crystal & symmetry & method & C44 [GPa] & νH & longitudinal sound velocity vl (polycrystalline) [km/s] & polycrystalline transverse sound velocity [km/s] & elastic-constant Debye temperature TD [K] \\
\hline
NiBeZn2S4 & I-42m & PET-OMat-S (machine-learned potential) & 39.38 & 0.333 & 5.307 & 2.658 & 338.6 \\
BaPtHgGa2 & I-4m2 & PET-OMat-S (machine-learned potential) & 3.29 & 0.427 & 2.512 & 0.894 & 104.9 \\